Calculated properties

Crystal; Space group; System; Functional; Remark; Result; experiment
CaTiF6; C2/m; Y substituting for Ca, 1 in 4; DD-r2SCANH; -; "net spin moment of the cell 1 μB; largest spin moment on one atom 0.472 μB"; -
Hf₃GeO₈; P2/m, No. 10; neutral H interstitial, 24-atom cell; r2SCAN+rVV10; -; "computed widest gap near the Fermi level 3.240 eV; computed gap between filled and empty levels 0.000 eV"; -
In₇As₅Sb₂; Cm, No. 8; neutral In vacancy (site 4 of 7), 42-atom cell; HSE06; -; computed gap between filled and empty levels 0.000 eV; -
Cr3Si-type V₃Ni; -; -; r2SCAN+rVV10; -; density of states within about 0.4 eV of the Fermi level 1.272 states/eV per atom; -
tetragonal perovskite SnTiO₃; -; -; PBEsol; -; volume 13 Å³/atom; -
VWRh₆; P-6m2, No. 187; -; PBEsol; -; density of states within about 0.4 eV of the Fermi level 0.683 states/eV per atom; -
Fe₆ZnGe; P4/mmm, No. 123; -; r²SCAN; -; "density of states within about 0.4 eV of the Fermi level 0.494 states/eV per atom; spin polarisation near the Fermi level -43.24 %; largest spin moment on one atom 2.655 μB"; -
CuAl₂AsSe₂ (100) surface; I-4m2, No. 119; 7.9 Å film; r²SCAN; -; surface energy 0.6 J/m2; -
Gd₂ZrO₅ (001) surface; Cmcm, No. 63; 10.9 Å film; r²SCAN; -; magnetic moment 1.8 μB/atom; -
Zr₆N₅; C2/m, No. 12; C atom occupying a N lattice site (site 1 of 3), 1 in 15; HSE06; -; density of states within about 0.4 eV of the Fermi level 0.286 states/eV per atom; -
Cs₅CuSb₂ (11-20) surface; R-3m, No. 166; 9.5 Å film; HSE06; -; "mean distance to the nearest neighbour 3.201 Å; distance between the film's outermost nuclei 7.395 Å; shortest distance between two atoms 2.519 Å"; -
Nb₂Ru₂Au; P4/mbm, No. 127; Pt atom occupying an Au lattice site, 1 in 6; r²SCAN; -; density of states within about 0.4 eV of the Fermi level 0.586 states/eV per atom; -
Ba₂TaNbO₆; Fm-3m, No. 225; -; r2SCAN+rVV10; -; "reflectance at 589 nm 15.08 %; refractive index at 589 nm 0.617; extinction coefficient at 589 nm 0.540; refractive index at 193 nm 2.442; extinction coefficient at 193 nm 1.188"; -
LaPtNiAl; R3m; Fe substituting for Al, 1 in 8; PBEsol; -; substitution energy 1.7 eV; -
Pt3In; P63/mmc; (0001) surface, 6.9 Å film; HSE06; -; computed band gap 0.0 eV; bulk Pt3In (Cu3Au type, Pm-3m): band gap 0 eV (a metal, no gap)
Zr3Nb2MoN6; P-6m2; W substituting for Nb, 1 in 8; MACE-MPA-0 (machine-learned potential); -; substitution energy 2.0 eV; -
InAt₃; C2/m, No. 12; -; rVV10; -; "hole mass (harmonic mean over directions) 0.995 m_e; shear modulus (Hill average) 6.89 GPa; Young's modulus (Hill average) 18.08 GPa; Poisson's ratio (Hill average) 0.312"; -
silver dicyanamide (AgC₂N₃); Pnma, No. 62; Mg atom occupying an Ag lattice site, 1 in 8; HSE06; doubtful: a hybrid seldom loses a moment, so this one has probably kept a false state from its start; "computed widest gap near the Fermi level 2.956 eV; computed gap between filled and empty levels 0.000 eV; net spin moment of the cell 0.000 μB; largest spin moment on one atom 0.000 μB"; -
InGaF₆; P-31c, No. 163; neutral In vacancy, 48-atom cell; PBEsol; -; "net spin moment of the cell 3 μB; largest spin moment on one atom 0.464 μB"; -
Cs2InCrI6; Fm-3m; (110) surface, 8.3 Å film; PBEsol; not the ground state; largest spin moment on one atom 3.027 μB; -
Ti₈Al (001) surface; I4/mmm, No. 139; 3.9 Å film; r²SCAN; -; work function 3.7 eV; -
hafnium molybdate (HfMo₂O₈); P-3m1, No. 164; two-dimensional crystal, 2 layers; MS0; -; electron affinity 5.4 eV; -
RaAgSF; P4/nmm, No. 129; -; PBEsol; -; electron effective mass 0.26 m_e; -
Pb6CdTe7; I4/mmm; neutral Te vacancy (site 2 of 4), 28-atom cell; HSE06; -; computed gap between filled and empty levels 0.136 eV; -
vacancy-ordered double perovskite Cs2HfBr6; Fm-3m; (111) surface, 18.7 Å film; HSE12s; -; computed band gap 4.6 eV; -
LaRuNAs (100) surface; P4/nmm, No. 129; 8.1 Å film; MVS; -; density of states within about 0.2 eV of the Fermi level 0.314 states/eV per atom; -
VRuNiGa (100) surface; I-4m2, No. 119; 5.7 Å film; r²SCAN; -; surface energy 2.6 J/m2; -
Ba₃Sr₃Sn₂O₂; R-3m, No. 166; -; r²SCAN; -; bulk modulus 44 GPa; -
InAl₂NP₂; I-4m2, No. 119; neutral N vacancy, 30-atom cell; HLE17; -; "net spin moment of the cell 0.996 μB; largest spin moment on one atom 0.048 μB"; -
NaSiGe₅; Cmc2₁, No. 36; -; r²SCAN; doubtful: the k-mesh, or the interpolation on it, may be too coarse; bulk modulus 51 GPa; -
Mg2Sn2PAs3; C2; N substituting for P, 1 in 4; PBEsol; -; substitution energy 0.5 eV; -
Hf₆Fe₅Co; Immm, No. 71; -; MACE-MPA-0 (machine-learned potential); -; formation energy -0.3 eV/atom; -